MnO6Ta2 in P42/mnm, no. 136 (at the lattice parameters of MgTa2O6) was studied in PW91+U, where its net magnetic moment μ equals 0.6 μ_B/atom. Within PBE, MgCdTe2 in P-4m2 is found to have a calculated electronic band gap of 1.4 eV.